TaAu5 [P4/mmm] was studied in DFT (LDA), where its electronic DOS in a window of about ±0.2 eV centered on the Fermi energy equals 0.458 states/eV per atom.
Within DFT (LDA), barium calcium zinc germanide (BaCaZn₂Ge₂) [Imm2, #44] is found to have an average volume per atom of 23.3 Å³/atom.
Within DFT-r2SCAN, zirconium tantalum boride (ZrTaB₄) [P6/mmm, #191] (2 + 2 superlattice) is found to have an electron-phonon resistivity at 300 K of 9.8 micro-ohm cm.
intermetallic NiAg₇ [Fm3̄m, #225] was studied in EAM (force field), where its minimum optical phonon frequency ω_min at the Γ point (imaginary modes negative) equals 58.17 cm⁻¹.
Within HISS, VSnS₂Te₂ [P3m1, #156] is found to have a computed E_gap of 0.00 eV.
Within DFT (LDA), sodium yttrium scandium sulfide (Na₂YScS₄) [P2/m, #10] is found to have a formation energy per atom of -1.94 eV atom⁻¹.
MnTe (manganese monotelluride) [Cmc2₁, #36] (+2.4% uniaxial strain along [100]) was studied in optB88-vdW+U, where its net spin moment equals 0.00 Bohr magnetons per atom.
Within DFT-PBEsol, intermetallic BaAg₃Pb [Fmm2, #42] is found to have an electronic DOS in a window of about ±0.4 eV centered on the Fermi energy of 0.460 states/eV per atom and a highest phonon frequency at q = 0 for the cell used in the calculation of 148.9 cm⁻¹.
Within DFT-PBEsol, CdYAuGa [F-43m] is found to have an average volume per atom of 19.9 Å³/atom.
Within PET-OMat-S (machine-learned potential), intermetallic Ti₂NbV₂Fe [C2/m, #12] (-1.5% biaxial strain in the (100) plane) is found to have a minimum optical phonon frequency ω_min at the Γ point (imaginary modes negative) of 111.2 cm⁻¹.
Within DFT-r2SCAN, Mo₂O₃ (dimolybdenum trioxide) [R3̄c, #167] is found to have an electronic DOS in a window of about ±0.4 eV centered on the Fermi energy of 0.160 states/eV per atom.
skippenite (Bi₂Se₂Te) [R3̄m, #166] (-1.5% biaxial strain in the (0001) plane) was studied in rVV10, where its minimum optical phonon frequency ω_min at the Γ point (imaginary modes negative) equals 41.20 cm⁻¹.